free-standing (001) slab of antipolar orthorhombic (Pbca) ZrO2 with 6 cation layers, indexed on a 10.1 × 5.3 × 5.1 Å cell, bare, doped with 2 N for O and 1 O vacancy per 53 Å² cell, dopants in the second cation layer by PBEsol on r2SCAN+rVV10 geometries (remark: not checked against measurements; includes a lasting rearrangement of the host; includes a move of the O vacancy to the surface) → energy to dissolve nitrogen, consuming NH3 and producing H2O 2.332 eV per N, vacuum-level step change ΔΔE_vac (doped minus undoped, dopant side minus opposite side) 0.66 eV